Computed values

low-density a-InGaZnO$_{4}$ model with ρ = 5.53 g·cm⁻³, O atom (bonded to 2 In and 1 Ga; 2.23 Å from the defect) at an O vacancy (charge +2; the missing O was bonded to 2 In, 1 Ga and 1 Zn; nearest metals Ga at 2.0 Å, Zn at 2.0 Å, In at 2.2 Å, In at 2.7 Å and In at 2.8 Å); HSE06 on r2SCAN geometries (remark: such values missed their lab check; a learned potential made the glass); oxygen-17 quadrupolar coupling C_Q: 7.02 MHz